Computed values

SiH4* → SiH3* + H* on Mo(110) precovered with 10.7 O/nm², lateral cell area: 1.12 nm² by RPBE//rev-vdW-DF2 (remark: the layer has a lower arrangement that the search missed; any barrier to entering the layer is left out) → energy of the transition state relative to the gas-phase reactant 0.59 eV
Cl loss from SiClF3* to give SiF3* and Cl* on Si-terminated C49-TiSi2(021) (a axis shortest, b axis longest) by RPBE//rev-vdW-DF2 (remark: the saddle is mainly another motion than the bond's breaking) → energy of the transition state relative to the gas-phase reactant 0.87 eV
SiH4* → SiH3* + H* on Ru(0001) precovered with 11.8 Si/nm², lateral cell area: 1.02 nm² by r2SCAN+rVV10//rev-vdW-DF2 (remark: the same calculation in rev-vdW-DF2 missed its lab check on clean surfaces' barriers; the layer has a lower arrangement that the search missed) → energy of the transition state relative to the gas-phase reactant -0.10 eV
the reaction RhCl(PF3)2* → RhCl(PF3)* + PF3* on Rh(111) precovered with 5.1 H per nm², 1.57 nm² cell by rev-vdW-DF2 (remark: this method missed its lab check on clean surfaces' barriers) → energy of the transition state relative to the gas-phase reactant -2.98 eV, energy of the transition state less that on the clean surface, both relative to the gas 0.22 eV
the reaction Al(Me-amd)I2* → AlI2* + Me-amd* on Al/Ni-terminated NiAl(110), Me-amd: N,N'-dimethylacetamidinate by RPBE//rev-vdW-DF2 → energy of the transition state relative to the gas-phase reactant 0.66 eV
surface step cyclo[CH2CH2CH2CH2CH2CH2]* → cyclo[CH2CH2CH2CH2CH2CH]* + H* on the Ru/Si-terminated CsCl-type RuSi(110) surface by RPBE//rev-vdW-DF2 → energy of the transition state relative to the gas-phase reactant 1.68 eV
reaction AlH2(Cp)* → AlH(Cp)* + H* on Al-terminated γ-TiAl(110) by rev-vdW-DF2 (remark: this method missed its lab check; the saddle has no imaginary mode on a rigid slab; the path may not begin at the reactant's pose) → energy of the transition state relative to the gas-phase reactant -2.03 eV
reaction Cu(dmap)2* → Cu(CH3N(CH3)CH2CH(CH2)O)(dmap)* + H* on Al-terminated θ-CuAl2(001) precovered with 15.9 Al per nm², 1.83 nm² cell, dmap: 1-dimethylamino-2-propoxide by rev-vdW-DF2 (remark: this method missed its lab check on clean surfaces' barriers; the surface itself rearranges; only an estimate, as no saddle converged) → energy of the transition state relative to the gas-phase reactant -2.22 eV, energy of the transition state less that on the clean surface, both relative to the gas 0.77 eV
CH3CH(CH3)OH* → CH3C(CH3)OH* + H* on Ir(111) precovered with 11.6 F/nm², lateral cell area: 1.03 nm² by RPBE//rev-vdW-DF2 (remark: the barrier may be too low, as DFT didn't follow the whole path; any barrier to entering the layer is left out) → energy of the transition state relative to the gas-phase reactant -0.17 eV
AlH(CH3)F(ads) → AlH(CH3)(ads) + F(ads) on IrAl(110) with mixed Al/Ir termination by r2SCAN+rVV10//rev-vdW-DF2 (remark: the same calculation in rev-vdW-DF2 missed its lab check; the saddle has no imaginary mode on a rigid slab) → energy of the transition state relative to the gas-phase reactant -2.54 eV
cleavage of iodine from surface-bound SiF2I2, with SiF2I and I both staying adsorbed, on NbSi2(10-12) terminated by silicon by RPBE//rev-vdW-DF2 (remark: the saddle is mainly another motion than the bond's breaking) → energy of the transition state relative to the gas-phase reactant 0.55 eV
surface reaction SiHF3* → SiF3* + H* on the Si-terminated PtSi(011) surface (axes b < a < c) by RPBE//rev-vdW-DF2 → energy of the transition state relative to the gas-phase reactant 0.54 eV
SiCl3CH3(a) → CH3(a) + SiCl3(a) at the Si-terminated NiSi2(111) surface by RPBE//rev-vdW-DF2 → energy of the transition state relative to the gas-phase reactant 1.86 eV
the reaction Co(acac)3* → Co(CH3C(O)CHC(CH2)O)(acac)2* + H* on Si-terminated CoSi2(111), acac: acetylacetonate by RPBE//rev-vdW-DF2 → energy of the transition state relative to the gas-phase reactant 2.49 eV
reaction Al(CH3CH(CH2)CH3)2(CH3)* → Al(CH3CH(CH2)CH3)2* + CH3* on Al-terminated Al3Ta(110) by r2SCAN+rVV10//rev-vdW-DF2 (remark: the same calculation in rev-vdW-DF2 missed its lab check) → energy of the transition state relative to the gas-phase reactant -1.16 eV
CH3Cl(ads) → CH3(ads) + Cl(ads) on NiSi(111) with mixed Ni/Si termination by RPBE//rev-vdW-DF2 → energy of the transition state relative to the gas-phase reactant 0.58 eV
Co/Si-terminated CoSi(100): SiCl3OC(CH3)(CHC(CH3)(O))* -> SiCl2OC(CH3)(CHC(CH3)(O))* + Cl* by optB88-vdW//rev-vdW-DF2 (remark: the same calculation in rev-vdW-DF2 missed its lab check) → energy of the transition state relative to the gas-phase reactant -1.53 eV
cleavage of chlorine from surface-bound SiClF3, with SiF3 and Cl both staying adsorbed, on Mo3Si(110) terminated by silicon by RPBE//rev-vdW-DF2 → energy of the transition state relative to the gas-phase reactant 0.86 eV
SiHI3* → SiI3* + H* on the Si-terminated tetragonal MoSi2(112) surface by rev-vdW-DF2 (remark: this method missed its lab check; further bonds break past the saddle) → energy of the transition state relative to the gas-phase reactant -0.57 eV
dissociation of adsorbed ScCl3 into adsorbed ScCl2 and Cl on Al/Sc-terminated Al3Sc(111) at a preadsorbed Sc coverage of 10.3 nm⁻², lateral cell area: 1.16 nm² by optB88-vdW//rev-vdW-DF2 (remark: the same calculation in rev-vdW-DF2 missed its lab check on clean surfaces' barriers) → energy of the transition state relative to the gas-phase reactant -4.03 eV, energy of the transition state less that on the clean surface, both relative to the gas -1.69 eV
the reaction SiH3Cl* → SiH3* + Cl* on Cu(111) by RPBE//rev-vdW-DF2 → energy of the transition state relative to the gas-phase reactant 0.89 eV
cleavage of iodine from surface-bound SiBr3I, with SiBr3 and I both staying adsorbed, on TaSi2(10-12) terminated by silicon by RPBE//rev-vdW-DF2 → energy of the transition state relative to the gas-phase reactant 0.63 eV